DFT results

- Li₂PbSiTe₄ [No. 121], (100) facet: r2SCAN+rVV10 ionization potential (IP) 5.57 eV
- NbV₅Si₂ [No. 115]: r2SCAN calculated energy band gap 0.00 eV